- NS3F (Pc): r2SCAN+D3(BJ) (remark: doubtful) reciprocal of the direction-averaged inverse hole effective mass 1.982 m_0